DFT results

Al$_5$W (space group P6$_3$22, no. 182), Cl replacing Al, 2d Wyckoff site of Al by RPBE + defect scattering theory (remark: not checked against measurements; only the initial slope, as a whole at.% may add far less) => residual resistivity in the dilute limit (averaged over directions) 57.6 μΩ cm per at.%
clean RuAl(110) surface, surface Al atom (bonded to 6 Ru and 3 Al, and to In of the adsorbate; level with the adsorbate-free surface's top heavy atom; one of 2 alike) beside reacted InMe3 (split into CH3In (on Al and Ru) and 2 × CH3 (on Al and Ru)), surface concentration Γ = 1.00 nm⁻² by PBEsol ΔSCF on r²SCAN+rVV10 geometries (remark: its lab check passed, but had no case like this; its calibration, in a metal, may not carry over; other products may be lower) => core-level Al 2p3/2 binding energy (from the Fermi level, calibrated to one measured line) 71.96 eV